Computed values

Task: estimate the DFT (LDA) result for Ba2SnPbO6 [Fm-3m, cubic] (remark: doubtful: the cell and its end members may not have kept one structure).
Answer: formation energy referenced to the Pm-3m phases of BaSnO3 and BaPbO3 2.630 meV per atom